InGaCuO₄ (space group R3m, #160) (uniaxial strain ε = +1.5% along [112̄0]) was studied in PET-OMat-S (machine-learned potential), where its elastic strain energy equals 0.637 meV atom⁻¹ and its uniaxial stress (tension positive) equals 1.081 GPa. HfZrTi₂Si₄ (space group Pm, #6) ((001)-plane biaxial strain: +0.5%) was studied in PET-OMat-S (machine-learned potential), where its elastic strain energy equals 0.665 meV atom⁻¹ and its mean biaxial stress (tension positive) equals 1.302 GPa. Within PET-MAD-S 1.6 (machine-learned potential), CoNiGeSi (space group Pmc2₁, #26) (uniaxial strain ε = -1.5% along [100]) is found to have an elastic strain energy of 0.852 meV atom⁻¹ and a uniaxial stress (tension positive) of -1.425 GPa. Within RPBE, Hg₅SeTe₄ (space group Cm, #8) (+1% biaxial (001) strain at constant perpendicular cell length) is found to have an elastic strain energy of 1.762 meV atom⁻¹ and a mean biaxial stress (tension positive) of 0.759 GPa.